Simulation summary

Q: What does HSE06 give for a pair made of Mg on the Ga site and a missing Ga atom (Mg$_\text{Ga}$–v$_\text{Ga}$) in GaN (-1 charge state, S = 3/2, symmetry close to C1)?
A: The integrated spin density summed over all Ga sites is -0.04 electrons, the integrated spin density summed over all Mg sites is 0.00 electrons and the integrated spin density summed over all N sites is 3.03 electrons.

Task: estimate the HSE06 result for a vacancy of In in InGaZnO4 (space group P2/m) (Ga and Zn ordered in rows, charge -1, spin 1, on the In site with 6 O at a mean 2.19 Å, about C2h symmetry) (remark: this charge is never the stable one).
Answer: integrated spin density summed over all Ga sites 0.00 electrons, integrated spin density summed over all In sites -0.02 electrons, integrated spin density summed over all O sites 2.01 electrons and integrated spin density summed over all Zn sites 0.01 electrons

Q: What does DD-PBE0 on HSE06 geometries give for a pair made of an O interstitial and an O interstitial (O$_\text{i}$–O$_\text{i}$) in β-Ga$_2$O$_3$ (net charge -1, spin state S = 1/2, defect symmetry ~Ci) (remark: this charge is never the stable one)?
A: The integrated spin density summed over all Ga sites is -0.01 electrons and the integrated spin density summed over all O sites is 1.01 electrons.